Calculations on AgAuSb2Te2 in Cm with LDA yield an electronic DOS in a window of about ±0.4 eV centered on the Fermi energy of 0.383 states/eV per atom.